Calculated properties

optB86b-vdW on r²SCAN geometries run on Mo2C (Pbcn), Cr migration by the vacancy mechanism, on Mo's site, paired with a vacancy of Mo, axes a < c < b finished: local magnetic moment on Cr in the transition state = 1.11 Bohr magnetons
PBEsol on r²SCAN geometries run on Nb (Im-3m), Cr on Nb's site finished: magnetic moment on the Cr atom = 0.59 Bohr magnetons